Calculated properties

Compound & Symmetry & System & Method & Remark & Result \\
\hline
Sr$_3$TiO$_5$ & I4/mcm, no. 140 & substitutional rubidium impurity at the strontium site (10-fold site), 1 in every 12 substituted & r2SCAN meta-GGA & - & net spin moment of the cell 1 μB; largest spin moment on one atom 0.274 μB \\
CsRbAg$_2$HfSe$_4$ & P2, no. 3 & substitutional bismuth impurity at the hafnium site, 1 in every 4 substituted & r2SCAN+D3(BJ)-ATM & - & net spin moment of the cell 1 μB; largest spin moment on one atom 0.171 μB \\
Rb$_2$ZrCl$_4$Br$_2$ & C2/m, no. 12 & substitutional yttrium impurity at the zirconium site, 1 in every 4 substituted & B1WC & doubtful & net spin moment of the cell 1 μB \\
K2H2FeOF5 & C2/c & neutral F vacancy (site 3 of 3), 44-atom cell & r2SCAN+rVV10 & - & net spin moment of the cell 19 μB; largest spin moment on one atom 4.068 μB \\
tetragonal WO$_3$ & P4/ncc, no. 130 & substitutional palladium impurity at the tungsten site, 1 in every 8 substituted & vdW-DF-C09 & - & net spin moment of the cell 2 μB; largest spin moment on one atom 0.875 μB \\
BaCo$_2$F$_6$ & P-31m, no. 162 & substitutional manganese impurity at the cobalt site, 1 in every 6 substituted & AM05 & - & net spin moment of the cell 20 μB; largest spin moment on one atom 4.594 μB \\
Np2Se5 & P42/nmc & neutral Se vacancy (4-fold site), 28-atom cell & TM & doubtful & net spin moment of the cell 28 μB \\
GdNbO4 & C2/c & Cu substituting for Nb, 25% Cu & TASK & - & net spin moment of the cell 28 μB; largest spin moment on one atom 6.749 μB \\
Be$_3$CdZn$_2$Te$_6$ & P3m1, no. 156 & substitutional bromine impurity at the tellurium site (site 2 of 6), 1 in every 24 substituted & DFT-LDA & doubtful: the moment doesn't fit the electron count, so bands are partly filled on this k-mesh & net spin moment of the cell 0.503 μB; largest spin moment on one atom 0.031 μB \\
GeO$_2$ & I-4, no. 82 & substitutional phosphorus impurity at the oxygen site (site 2 of 2), 1 in every 24 substituted & r2SCAN meta-GGA & - & net spin moment of the cell 1 μB; largest spin moment on one atom 0.493 μB \\
H$_2$MnSeO$_5$ & C2/c, no. 15 & neutral antisite manganese on the selenium sublattice, 36-atom supercell & DFT-LDA & not the ground state & net spin moment of the cell 21 μB; largest spin moment on one atom 4.640 μB \\
Sc$_5$Al$_3$N$_8$ & R-3m, no. 166 & substitutional carbon impurity at the nitrogen site (site 3 of 4), 4.17% C substitution & DFT (PBEsol) & doubtful & net spin moment of the cell 0.103 μB; largest spin moment on one atom 0.033 μB \\
In4GaAl2N7 & Cm & Hg substituting for In (site 1 of 4), 1 in 8 & r2SCAN+rVV10 & doubtful & net spin moment of the cell 0.333 μB; largest spin moment on one atom 0.103 μB \\
YInAl$_6$N$_8$ & Pm, no. 6 & neutral aluminum vacancy defect (site 2 of 6), 32-atom supercell & TASK & - & net spin moment of the cell 3 μB; largest spin moment on one atom 0.562 μB \\
La$_4$N$_2$O$_3$ & C2/m, no. 12 & neutral oxygen vacancy defect (6-fold site), 45-atom supercell & r2SCAN meta-GGA & - & net spin moment of the cell 0.000 μB; largest spin moment on one atom 0.000 μB \\
Ni$_2$GeO$_4$ & Fd-3m, no. 227 & substitutional selenium impurity at the nickel site, 25% Se substitution & r2SCAN meta-GGA & doubtful: the cell's symmetry or starting geometry may have kept it from a lower structure & net spin moment of the cell 0.000 μB; largest spin moment on one atom 0.021 μB \\
NaRhS2 & R-3m & neutral Rh-on-S antisite, 28-atom cell & r2SCAN meta-GGA & - & net spin moment of the cell 1 μB; largest spin moment on one atom 0.657 μB \\
FeSi2 & Cmce & Ag substituting for Fe (site 2 of 2), 1 in 8 & DFT-LDA & doubtful & net spin moment of the cell 0.192 μB; largest spin moment on one atom 0.055 μB \\
Sn$_2$GeSi$_3$N$_8$ & Cm, no. 8 & substitutional carbon impurity at the nitrogen site (site 1 of 6), 1 in every 16 substituted & PBEsol+D3(BJ) & - & net spin moment of the cell 0.960 μB; largest spin moment on one atom 0.423 μB \\
Rb2CrH5 & P4/mmm & neutral Cr vacancy, 32-atom cell & r2SCAN meta-GGA & not the ground state & net spin moment of the cell 10 μB; largest spin moment on one atom 2.860 μB \\
MgS & Pmmn, no. 59 & substitutional bismuth impurity at the magnesium site (site 2 of 2), 1 in every 24 substituted & TASK & - & net spin moment of the cell 1 μB \\
TiS$_3$ & P2$_1$/m, no. 11 & substitutional cobalt impurity at the titanium site, 12.5% Co substitution & BEEF-vdW & doubtful: the moment doesn't fit the electron count, so bands are partly filled on this k-mesh & net spin moment of the cell 0.801 μB; largest spin moment on one atom 0.382 μB \\
Co3CuAu5In6 & P31m & middle pair & DFT (PBEsol) & doubtful & net spin moment of the cell 5.123 μB \\
K$_2$CuNiF$_6$ & I4/mmm, no. 139 & substitutional strontium impurity at the potassium site, 1 in every 6 substituted & vdW-DF & - & net spin moment of the cell 4 μB; largest spin moment on one atom 1.509 μB \\
WVS2Se2 & P3m1, trigonal & neutral antisite vanadium on the tungsten sublattice (next to 3 S and 3 Se), 36-site supercell & HSE06+D3(BJ) & - & net spin moment of the cell 6.112 μB; largest spin moment on one atom 1.144 μB \\
MgPdCuO$_4$ & Imma, no. 74 & substitutional gold impurity at the copper site, 1 in every 4 substituted & r2SCAN+D3(BJ) & doubtful: the moment doesn't fit the electron count, so bands are partly filled on this k-mesh & net spin moment of the cell 2.589 μB; largest spin moment on one atom 0.674 μB \\
Cd5S3Se2 & Cm & P substituting for S (site 1 of 2), 1 in 9 & DFT (PBEsol) & doubtful & net spin moment of the cell 0.166 μB; largest spin moment on one atom 0.040 μB \\
TlSe-type InTe & - & substitutional tin impurity at the indium site (4-fold site), 1 in every 16 substituted & r2SCAN+rVV10 & doubtful: the moment doesn't fit the electron count, so bands are partly filled on this k-mesh & net spin moment of the cell 0.893 μB; largest spin moment on one atom 0.100 μB \\
KP2BiSe6 & P21 & neutral Se-on-Bi antisite, 40-atom cell & r2SCAN meta-GGA & - & net spin moment of the cell 1 μB; largest spin moment on one atom 0.230 μB \\
chalcopyrite CuAlTe$_2$ & - & substitutional rhenium impurity at the copper site, 1 in every 10 substituted & DFT (PBEsol) & - & net spin moment of the cell 2 μB; largest spin moment on one atom 0.898 μB \\
MgPtO$_3$ & R3c, no. 161 & substitutional copper impurity at the magnesium site, 1 in every 8 substituted & PBEsol+U & - & net spin moment of the cell 1 μB; largest spin moment on one atom 0.546 μB \\
Y$_2$ScAlN$_4$ & I-4, no. 82 & substitutional oxygen impurity at the nitrogen site, 25% O substitution & rSCAN & - & net spin moment of the cell 0.991 μB; largest spin moment on one atom 0.240 μB \\